Computed values

formula	space group	functional	result
Ba2PdGe6	P-3m1	r2SCAN meta-GGA	average QTAIM atomic volume of Ba 27.1 Å³; average QTAIM atomic volume of Pd 20.5 Å³; average QTAIM atomic volume of Ge 24.0 Å³
Na3BiPu2S6	C2/m	r2SCAN meta-GGA	average QTAIM atomic volume of Na 9.6 Å³; average QTAIM atomic volume of Bi 21.8 Å³; average QTAIM atomic volume of Pu 20.6 Å³; average QTAIM atomic volume of S 32.6 Å³
Sr2ZnReO6	I4/m	r2SCAN meta-GGA	average QTAIM atomic volume of Sr 15.8 Å³; average QTAIM atomic volume of Zn 8.2 Å³; average QTAIM atomic volume of Re 9.1 Å³; average QTAIM atomic volume of O 12.5 Å³
Pt3Se4	R-3m	r2SCAN+rVV10	average QTAIM atomic volume of Pt 18.0 Å³; average QTAIM atomic volume of Se 21.4 Å³
SrMnOSe	P21/m	r2SCAN meta-GGA	average QTAIM atomic volume of Sr 19.5 Å³; average QTAIM atomic volume of Mn 14.1 Å³; average QTAIM atomic volume of O 17.5 Å³; average QTAIM atomic volume of Se 38.1 Å³
NaPb2RhO6	R3	r2SCAN meta-GGA	average QTAIM atomic volume of Na 7.5 Å³; average QTAIM atomic volume of Pb 16.1 Å³; average QTAIM atomic volume of Rh 11.2 Å³; average QTAIM atomic volume of O 13.3 Å³
RbTl2TaI8	P2/m	r2SCAN+rVV10	average QTAIM atomic volume of Rb 31.1 Å³; average QTAIM atomic volume of Tl 32.6 Å³; average QTAIM atomic volume of Ta 14.5 Å³; average QTAIM atomic volume of I 49.2 Å³
Ca3Ga2Ge3	Cmcm	r2SCAN meta-GGA	average QTAIM atomic volume of Ca 14.8 Å³; average QTAIM atomic volume of Ga 24.5 Å³; average QTAIM atomic volume of Ge 30.2 Å³
V6PtSb	Pm-3	r2SCAN meta-GGA	average QTAIM atomic volume of V 11.6 Å³; average QTAIM atomic volume of Pt 22.9 Å³; average QTAIM atomic volume of Sb 22.6 Å³
MgAg4Au5	P4/mmm	r2SCAN meta-GGA	average QTAIM atomic volume of Mg 5.7 Å³; average QTAIM atomic volume of Ag 16.1 Å³; average QTAIM atomic volume of Au 21.1 Å³
BaCuTaSe4	P2_1/m	r2SCAN+rVV10	average QTAIM atomic volume of Ba 29.1 Å³; average QTAIM atomic volume of Cu 14.4 Å³; average QTAIM atomic volume of Ta 15.3 Å³; average QTAIM atomic volume of Se 33.4 Å³
Bi(NO3)3	P21/c	r2SCAN+rVV10	average QTAIM atomic volume of Bi 16.3 Å³; average QTAIM atomic volume of N 5.8 Å³; average QTAIM atomic volume of O 14.6 Å³
Sc4HfZn5	P4/mmm	r2SCAN meta-GGA	average QTAIM atomic volume of Sc 12.2 Å³; average QTAIM atomic volume of Hf 17.2 Å³; average QTAIM atomic volume of Zn 23.4 Å³
Mn3VI8	R-3m	r2SCAN+U+rVV10	average QTAIM atomic volume of Mn 13.5 Å³; average QTAIM atomic volume of V 13.4 Å³; average QTAIM atomic volume of I 43.8 Å³
BaYMg4	F-43m	r2SCAN meta-GGA	average QTAIM atomic volume of Ba 31.4 Å³; average QTAIM atomic volume of Y 27.9 Å³; average QTAIM atomic volume of Mg 29.4 Å³
Ca2Pd12Si7	P-3	r2SCAN meta-GGA	average QTAIM atomic volume of Ca 12.8 Å³; average QTAIM atomic volume of Pd 17.6 Å³; average QTAIM atomic volume of Si 13.0 Å³